Calculated properties

## Ti(0001) with 0.8 I per nm² on its terrace, etch step *TiI + *I → TiI2(g) (the Ti is an adatom, and takes I from the terrace), 1.19 nm² cell
r2SCAN+rVV10 results
remark: r2SCAN+rVV10's magnetism here may be an artefact; the saddle may be that of another motion
titanium-iodine distance in the transition-state geometry, for the bond that forms: 3.90 Å
Ti-I interatomic distance at the saddle point, shorter of two bonds the reaction breaks: 2.83 Å
Ti-I distance at the transition state, a bond that the reaction breaks, longer of two: 3.59 Å
lower bound for the TS imaginary mode (magnitude): 26 1/cm